Q: What does r²SCAN, Reuss's bound at 300 K give for cubic PmPd₄Hg in #216?
A: The r2SCAN-calculated K_Reuss at 300 K is 125.5 GPa.

Q: What does r²SCAN+rVV10 give for the (001) orthorhombic ordered K₀.₅Na₀.₅GaBiSb₃ surface in #31 (remark: may be polar)?
A: The E_surf is 0.51 J/m².

Task: estimate the r²SCAN+rVV10 result for tetragonal Cd₂PI in #122.
Answer: pressure coefficient of the mean refractive index 8.72 10⁻³ per GPa, maximum stress-optic constant C 72.1 per TPa, maximum acousto-optic figure of merit M_2 for longitudinal waves 14.62 10⁻¹⁵ s³/kg and Brillouin figure (n⁷p²/ρv)_max 325.4 10⁻⁹ m² s/kg

Q: What does r2SCAN give for the (111) cubic Sc₃AlO surface in #221?
A: The electron work function is 4.04 eV.

Task: estimate the r²SCAN+rVV10 result for rhombohedral Cd₇Si₃Se₁₃ in #146.
Answer: atomic volume 27.8 Å³/atom

Q: What does r2SCAN give for tetragonal Li₂PtH₄ in #139?
A: The ρ_calc is 5.33 g/cm³ and the cohesive energy of the solid is 3.07 eV atom⁻¹.

Task: estimate the r²SCAN+rVV10, quasi-harmonic to first order result for cubic Li₂CuP in #216.
Answer: direction-averaged linear expansion coefficient α_L(300 K) computed with the r2SCAN functional 25.6 ppm/K, thermodynamic Gruneisen parameter γ_th at T = 300 K from the r2SCAN meta-GGA 1.94 and constant-volume thermal pressure coefficient at 300 K from the r2SCAN functional 5.75 MPa/K

Q: What does phonons alone in r²SCAN, at 300 K give for rhombohedral V₃C₂H in #166?
A: The mean free path of conduction electrons at 300 K with the r2SCAN meta-GGA is 3.4 nm.

Task: estimate the r²SCAN, with HSE06's ε∞ result for Ca2Ru2O7 in P21.
Answer: maximum zone-center phonon frequency with LO-TO splitting 840 1/cm and highest principal index of refraction 2.73

Q: What does r²SCAN+U give for trigonal Ta₂V₄O₉ in #165?
A: The energy by which FM order is favored over the best competing order is -184 meV per magnetic atom.

Q: What does r²SCAN's bands fitted to HSE06's (with spin-orbit coupling) give for CdSb-type ZnAs (temperature: 900, bands: hse06, carriers: holes, doping: 19)?
A: The HSE06 band gap of the underlying bands, including spin–orbit coupling is 0.91 eV.

Q: What does r2SCAN give for Ti7Al in P-6m2?
A: The B_0 is 119 GPa.